Computed values

K2CaCeSe4 (P2/m) by r2SCAN+rVV10 → nearest neighbours (Ce–Se) 2.82 Å, nearest neighbours (Ca–Se) 2.96 Å, nearest neighbours (K–Se) 3.24 Å
La5Rh3Ga2 (I213) by r²SCAN → nearest neighbours (Rh–Ga) 2.68 Å, nearest neighbours (La–Rh) 2.83 Å
tetragonal CaRu<sub>2</sub>Sb<sub>2</sub> (I4/mmm, no. 139) by r²SCAN → nearest neighbours (Ru–Sb) 2.56 Å, nearest neighbours (Ca–Sb) 3.46 Å
monoclinic Ba<sub>3</sub>Ta<sub>2</sub>Se<sub>9</sub> (P2<sub>1</sub>/c, no. 14) by r2SCAN+rVV10 → nearest neighbours (Ta–Se) 2.39 Å, nearest neighbours (Se–Se) 2.55 Å, nearest neighbours (Ba–Se) 3.30 Å